First-principles data

Compound & System & Functional & Partial charge of the reacting C atom at the transition state from Bader analysis [e] & Partial charge of the reacting H atom at the transition state from Bader analysis [e] \\
\hline
clean (0001) facet of Ru & reaction CCTBA → C12H9Co2O6* + H* (by C-H scission; CCTBA = dicobalt hexacarbonyl tert-butylacetylene), 1.01 nm² cell & r²SCAN+rVV10 & -0.46 & -0.05 \\